| Formula | Symmetry | Theory | Result |
|---|---|---|---|
| ZnIrF6 | #148 | r²SCAN | mean phonon frequency (Zn) 180 cm-1; mean phonon frequency (Ir) 194 cm-1; mean phonon frequency (F) 309 cm-1 |
| LuSn2 | #63 | r²SCAN | mean phonon frequency (Lu) 91 cm-1; mean phonon frequency (Sn) 105 cm-1 |
| CrTeSe4 | #10 | r2SCAN+rVV10 | mean phonon frequency (Cr) 219 cm-1; mean phonon frequency (Te) 124 cm-1; mean phonon frequency (Se) 137 cm-1 |
| Na2MoBr6 | #148 | r2SCAN+U+rVV10 | mean phonon frequency (Na) 147 cm-1; mean phonon frequency (Mo) 176 cm-1; mean phonon frequency (Br) 106 cm-1 |
| La3YV4O16 | #21 | r²SCAN | mean phonon frequency (La) 141 cm-1; mean phonon frequency (Y) 163 cm-1; mean phonon frequency (V) 426 cm-1; mean phonon frequency (O) 415 cm-1 |
| osmium trioxide difluoride | #14 | r2SCAN+rVV10 | mean phonon frequency (Os) 206 cm-1; mean phonon frequency (O) 506 cm-1; mean phonon frequency (F) 330 cm-1 |
| iron telluride | #67 | r2SCAN+rVV10 | mean phonon frequency (Fe) 181 cm-1; mean phonon frequency (Te) 111 cm-1 |
| Hf2ZrNi4As4 | Pm | r²SCAN | mean phonon frequency 172 cm-1; Debye temperature of the mean phonon frequency 330 K; widest phonon gap 7 cm-1; zero point energy 32.0 meV/atom; isochoric specific heat at 298 K 0.262 J/(g K) |
| M-terbium tantalate | - | r²SCAN | mean phonon frequency (Tb) 142 cm-1; mean phonon frequency (Ta) 186 cm-1; mean phonon frequency (O) 459 cm-1 |
| SrBiO2Br | #63 | r²SCAN | mean phonon frequency (Sr) 130 cm-1; mean phonon frequency (Bi) 117 cm-1; mean phonon frequency (O) 390 cm-1; mean phonon frequency (Br) 78 cm-1 |
| MgRhF6 | #149 | r²SCAN | mean phonon frequency (Mg) 308 cm-1; mean phonon frequency (Rh) 281 cm-1; mean phonon frequency (F) 316 cm-1 |
| Cu2Cr3TiS8 | #166 | r²SCAN | mean phonon frequency (Cu) 147 cm-1; mean phonon frequency (Cr) 218 cm-1; mean phonon frequency (Ti) 175 cm-1; mean phonon frequency (S) 271 cm-1 |
| KEuPdO3 | #12 | r²SCAN | mean phonon frequency 258 cm-1; Debye temperature of the mean phonon frequency 494 K; widest phonon gap 124 cm-1; zero point energy 47.9 meV/atom; isochoric specific heat at 298 K 0.371 J/(g K) |
| Sr2YCu2AlO7 | #46 | r²SCAN | mean phonon frequency (Sr) 136 cm-1; mean phonon frequency (Y) 171 cm-1; mean phonon frequency (Cu) 224 cm-1; mean phonon frequency (Al) 477 cm-1; mean phonon frequency (O) 397 cm-1 |
| lutetium nickelate perovskite | #14 | r2SCAN+U | mean phonon frequency (Lu) 129 cm-1; mean phonon frequency (Ni) 303 cm-1; mean phonon frequency (O) 434 cm-1 |
| NaInS2 | #166 | r²SCAN | mean phonon frequency (Na) 153 cm-1; mean phonon frequency (In) 118 cm-1; mean phonon frequency (S) 222 cm-1 |